Simulation summary

orthorhombic ordered Mg$_{0.5}$Hg$_{0.5}$S$_{0.25}$Te$_{0.75}$ [Pmm2] by DFT-PBEsol => bulk modulus 41 GPa
orthorhombic NaTlSeTe [I2$_1$2$_1$2$_1$] by DFT (r2SCAN) => bulk modulus 21 GPa
trigonal ordered Sc$_{0.5}$Ga$_{0.25}$Al$_{0.25}$N [P3m1] by SevenNet-l3i5 (machine-learned potential) => bulk modulus 160 GPa
tetragonal CaAuZn$_2$Ge [I4mm] by PET-OMat-S (machine-learned potential) => bulk modulus 67 GPa
tetragonal Zr$_2$TaAuN [P4/mmm] by DFT-PBEsol => bulk modulus 195 GPa
Bi4AsPSe3S [Cm] by PET-OMAD-S (machine-learned potential) => bulk modulus 37 GPa
monoclinic CdSbBr [P2$_1$/m] by PET-OMAD-S+D3(BJ) (machine-learned potential) (remark: doubtful: this method may have relaxed the cell to another structure than the given one) => bulk modulus 28 GPa
cubic MgZrIrGa [F-43m] by PET-OMAD-S (machine-learned potential) => bulk modulus 138 GPa
orthorhombic TiTaGaAl [Pmmm] by hybrid DFT (HSE06) => bulk modulus 149 GPa
tetragonal Ba$_2$CaScSb$_2$ [P-4m2] by HISS => bulk modulus 24 GPa
hexagonal ZrRhPt [P6$_3$/mmc] by PET-MAD-S 1.6 (machine-learned potential) => bulk modulus 176 GPa
orthorhombic Nb$_2$TiC$_3$ [Immm] by PET-MAD-S 1.6 (machine-learned potential) => bulk modulus 250 GPa
monoclinic ThSe$_2$Cl$_2$ [C2/m] by HSE06+D3(BJ) => bulk modulus 25 GPa
Zr2AgGa [P4/mmm] by PET-MAD-S 1.6 (machine-learned potential) => bulk modulus 100 GPa
rhombohedral NbTa$_2$C$_2$ [R-3m] by DFT-PBEsol => bulk modulus 281 GPa
Zn3SSeTe [Imm2] by PET-OMat-S (machine-learned potential) => bulk modulus 54 GPa